compound  space group  case  method  remark  net magnetization [μB per atom]  experiment
L12 MnPt3  Pm-3m  at 12 GPa  DFT-LDA  -  1.0  MnPt3 (Cu3Au type, Pm-3m) at ambient pressure: saturation moment per atom = 1.01 μB (0 K, ordered state)
TiMnO4  Cmmm, No. 65  -  LDA+U  not the ground state  0.5  -
hcp Ni  P63/mmc  started as hcp  DFT (PBEsol)  -  0.6  Ni (fcc, Fm-3m): saturation moment per atom = 0.606 μB (0 K)
Cr4FeMnS8  F-43m, No. 216  -  HSE03  not the ground state  1.5  -
Ni2Co2FeAl3  I4mm, No. 107  +1.6% [100] uniaxial strain  DFT-LDA  -  0.6  -
Mn2Sc2O7  Fd-3m, No. 227  -  r2SCAN meta-GGA  -  0.5  -
VAsBr  -  ultrathin sheet  DFT-LDA  -  0.3  -
L10 NiCo  P4/mmm, No. 123  -  r2SCAN meta-GGA  -  1.3  Co0.5Ni0.5 (alloy, fcc, Fm-3m): saturation moment per atom = 1.173 μB (298 K)
MnZnTiO4  P4122  -  PBE+U  -  0.0  -
CrC  I4/mmm, No. 139  in the CrN lattice  DFT (PBE)  -  0.0  -
CeC3O6H3  R3m, No. 160  +2% (0001) biaxial strain  DFT (PBEsol)  -  0.1  -
CaMn2Sb2  P-3m1  -0.8% biaxial strain in the (0001) plane  BLYP  -  0.0  -
γ-Fe  -  -  DFT (PBEsol)  not the ground state  0.9  Fe (fcc, Fm-3m): saturation moment per atom = 2.5 μB (film, metastable fcc, epitaxial, high-spin, lattice constant 3.65 A)
OsMgSr2O6  Fm-3m, No. 225  -  DFT (PBE)  -  0.2  -
AlNi2Ru  Fm-3m, No. 225  in the MnNi2Al lattice  r2SCAN meta-GGA  -  0.5  -
Ni3FeMn2  Pmmm, No. 47  -1% [100] uniaxial strain  vdW-DF-cx  -  1.0  -
ZrVS4  P-6m2  +1% biaxial strain in the (0001) plane  PBE+D3(BJ)  -  0.1  -
Cd13Fe  C2/m, No. 12  +1.5% [010] uniaxial strain  DFT (PBEsol)  doubtful  0.1  -
Mn3AgZn2  Cmmm  -  DFT (PBEsol)  -  1.6  -
ilmenite-type NiMnO3  -  -2.4% biaxial strain in (11-20), no Poisson relaxation  PBE+U  -  0.2  unstrained NiMnO3 (R-3): saturation moment per atom = 0.152 μB (0 K)
AlCo2Nb  P4/mmm, No. 123  -  DFT (PBEsol)  -  0.4  AlCo2Nb (L2_1, Fm-3m): saturation moment per atom = 0.338 μB
V3NbO8  C2/m, No. 12  -  SCAN  -  0.3  -
Mn3LuB4O12  R32, No. 155  -  r2SCAN meta-GGA  -  0.6  -
Ba2MnMoO6  I4/mmm  -  RPBE  not the ground state  0.5  -